{"compound": "tetragonal Ca₂CuN₂", "space_group": "I4/mmm", "method": "rev-vdW-DF2", "density of states within about 0.4 eV of the Fermi level [states/eV per atom]": 0.604}